DFT results

With DFT (PBEsol), we obtain for zinc-blende InP in F-43m an effective mass of electrons of 0.05 m_e. In the lab, it shows an electron mass of 0.08 m_e (cubic).
With DFT (PBE), we obtain for KAuO2 in P21/c an effective mass of electrons of 0.96 m_e.
Calculations on ZrSiO4 (zirconium(IV) silicate) in No. 3 with DFT (PBE) yield an effective mass of electrons of 0.63 m_e.
Calculations on SiGe3N4O2 in No. 1 with DFT (PBE) yield an effective mass of electrons of 0.37 m_e.